DFT results

When Hf2S3 (C2/m, #12) is calculated with HSE12, the computed band gap is 0.00 eV. We ran HSE12s on MnPd8 (I4/mmm, #139) (spin-restricted) and found that its computed band gap is 0.00 eV.